DFT results

At the HSE06 level, molecular N2 at an interstitial site in a-InGaZnO4 with a reduced density of 5.24 g/cm³ (site: beside a void, form at q = 0: N2 molecule, metal bonds: Zn at 2.26 Å on the first N, none on the second N, EC − EF = 0 eV, reference: N2(g)) (remark: a learned potential made the glass; not checked against measurements; without dispersion; one site in one model) shows a formation energy (charge 0) of 0.21 eV.
At the DD-PBE0 level, a molecule of O2 occupying an interstice in an amorphous oxide of In and Zn in the atomic ratio 2:1 (at a site beside a void where it rests at charge 0 as a triplet O2 molecule, with O bonded to Zn at 2.33 Å, and O bonded to Zn at 2.35 Å, Fermi level at the conduction band minimum, against O2 gas) (remark: a learned potential made the glass; not checked against measurements, and a related check on crystals missed; without dispersion; one site in one model) shows a formation energy (charge 0) of 1.31 eV.
According to optB88-vdW//rev-vdW-DF2, surface-bound CH2CHC on aluminum-terminated θ-CuAl2(001) (remark: the same calculation in rev-vdW-DF2 missed its lab check) has a formation energy (against CH4(g) and H2(g)) of 2.89 eV.
At the RPBE//rev-vdW-DF2 level, CHCH(O)CHC on the (111) surface of iridium (remark: the same calculation in rev-vdW-DF2 missed its lab check) shows a formation energy (against CH4(g), H2O(g) and H2(g)) of 6.60 eV.
At the RPBE//rev-vdW-DF2 level, cyclo[CH(SiI2)CHCHCHCH] adsorbed on Si-terminated TiSi(210) (axes b < c < a) (remark: the same calculation in rev-vdW-DF2 missed its lab check; some starts fell apart, so it may be short-lived) shows a formation energy (against HI(g), SiH4(g), CH4(g) and H2(g)) of 4.98 eV.
At the rev-vdW-DF2 level, CH2C(C)CCCH on the (10-15) surface of ruthenium (remark: this method missed its lab check) shows a formation energy (against CH4(g) and H2(g)) of 5.79 eV.
According to DD-PBE0, the O-site N dopant in a-Ga2O3 (on a threefold O site with Ga neighbors at 1.83, 1.90 and 1.93 Å in the pristine host, Fermi energy at the conduction band edge, with respect to ½N2 and ½O2) (remark: a learned potential made the glass; not checked against measurements, and a related check on crystals missed; a single hole may be bound too weakly; one site in one model) has a formation energy (charge 0) of 4.58 eV.
According to RPBE//rev-vdW-DF2, SiCl2SiCl3 adsorbed on the Ni/Si termination of NiSi(111) (remark: the same calculation in rev-vdW-DF2 missed its lab check) has a formation energy (against HCl(g), SiH4(g) and H2(g)) of -3.65 eV.
According to rev-vdW-DF2, RuCl(CO)3* on Al-terminated RuAl(100) (remark: this method missed its lab check; some starts fell apart, so it may be short-lived) has a formation energy (against Ru(s), CH4(g), H2O(g), HCl(g) and H2(g)) of 2.75 eV.
At the rev-vdW-DF2 level, N(CH3)2 adsorbed on Mo(321) (remark: this method missed its lab check) shows a formation energy (against CH4(g), NH3(g) and H2(g)) of 0.02 eV.
At the r²SCAN+rVV10//rev-vdW-DF2 level, Hf(HI)NI2 adsorbed on the Hf/N termination of HfN(100) (remark: the same calculation in rev-vdW-DF2 missed its lab check) shows a formation energy (against Hf(s), HI(g), NH3(g) and H2(g)) of -6.76 eV.
According to DD-PBE0, an interstitial N2 molecule in amorphous In-Ga-Zn oxide (In:Ga:Zn = 2:2:1) (mean over sites beside voids, Fermi level at the conduction band minimum, against N2 gas) (remark: a learned potential made the glass; not checked against measurements; without dispersion) has a formation energy (charge 0) of 1.17 eV.
At the RPBE//rev-vdW-DF2 level, CH3C(CH3)OH on the (111) surface of copper (remark: the same calculation in rev-vdW-DF2 missed its lab check) shows a formation energy (against CH4(g), H2O(g) and H2(g)) of 4.19 eV.
According to HISS, a-In-Ga-Zn-O (In:Ga:Zn = 3:2:1) containing an O_i defect (at a site where it rests at charge 0 as a peroxide ion, with O bonded to Ga at 1.93 Å, In at 2.28 Å, and O bonded to In at 2.25 Å, Fermi level at the conduction band minimum, against ½O2) (remark: a learned potential made the glass; not checked against measurements, and a related check on crystals missed; one site in one model) has a formation energy (charge -2) of -1.81 eV.
According to rev-vdW-DF2, acac adsorbed on Rh(211) (acac: acetylacetonate) (remark: this method missed its lab check) has a formation energy (against CH4(g), H2O(g) and H2(g)) of 3.60 eV.
At the optB88-vdW//rev-vdW-DF2 level, CH3CNCH3* on the Si-terminated RhSi(011) surface (MnP structure type, axes b < a < c) (remark: the same calculation in rev-vdW-DF2 missed its lab check) shows a formation energy (against CH4(g), NH3(g) and H2(g)) of 2.12 eV.
According to r²SCAN+rVV10//rev-vdW-DF2, CH3CH(CH3)NC(CH3)(O)NCH(CH3)CH3 adsorbed on Co(0001) (remark: the same calculation in rev-vdW-DF2 missed its lab check) has a formation energy (against CH4(g), NH3(g), H2O(g) and H2(g)) of 6.62 eV.
At the rev-vdW-DF2 level, Al(N(CH3)2)(dmap) adsorbed on Al/Ni-terminated NiAl(110) (dmap: 1-dimethylamino-2-propoxide) (remark: this method missed its lab check) shows a formation energy (against Al(s), CH4(g), H2O(g), NH3(g) and H2(g)) of 2.47 eV.
At the HISS level, a-In-Ga-Zn-O (In:Ga:Zn = 1:3:6) containing an H_i defect (mean across sites, EF at CBM, reservoir ½H2) (remark: a learned potential made the glass; not checked against measurements; some of its traps are shallow in r2SCAN, and may ionise in a larger cell) shows a formation energy (charge -1) of 0.10 eV.
At the HSE06 level, an interstitial O2 molecule in amorphous In-Zn oxide (In:Zn = 1:3) (at a site beside a void where it rests at charge 0 as a triplet O2 molecule, with O bonded to no metal, and O bonded to Zn at 2.27 Å, Fermi level at the conduction band minimum, against O2 gas) (remark: a learned potential made the glass; not checked against measurements, and a related check on crystals missed; without dispersion; one site in one model; includes a lasting rearrangement of the glass) shows a formation energy (charge -2) of 0.34 eV.
At the HSE06 level, the N_O defect in a-In-Ga-Zn-O with a cation ratio of In:Ga:Zn = 2:1:2 (where the host O had bonds of 1.96 Å to Zn and 2.10, 2.18 and 2.33 Å to In, Fermi level at the bottom of the conduction band, with respect to 1/2 N2 and 1/2 O2) (remark: a learned potential made the glass; not checked against measurements, and a related check on crystals missed; one site in one model; may include the glass's own relaxation) shows a formation energy (charge -1) of 4.23 eV.
According to r2SCAN, an O vacancy near the interface of amorphous Al2O3 on amorphous In3GaZn2O8 (2.6 Å into the amorphous In3GaZn2O8 from interface 1, at a site bonded to 3 In + 1 Zn, Fermi level at the VBM of amorphous In3GaZn2O8, against O2 molecules) (remark: one site in one model; not checked against measurements) has a formation energy (charge 0) of 3.55 eV.
At the optB88-vdW//rev-vdW-DF2 level, CH3CH2CH2CH2 adsorbed on Ru/Si-terminated CsCl-type RuSi(110) (remark: the same calculation in rev-vdW-DF2 missed its lab check) shows a formation energy (against CH4(g) and H2(g)) of 2.21 eV.
According to HSE06, a-In-Ga-Zn-O (In:Ga:Zn = 1:1:2) containing an O_i defect (at a site where it rests at charge 0 as a peroxide ion, with O bonded to Zn at 1.98 Å, In at 2.30 Å, In at 2.33 Å, and O bonded to Zn at 2.05 Å, Zn at 2.30 Å, Fermi level at the conduction band minimum, against ½O2) (remark: a learned potential made the glass; not checked against measurements, and a related check on crystals missed; one site in one model) has a formation energy (charge 0) of 0.97 eV and a formation energy (charge -2) of -1.70 eV.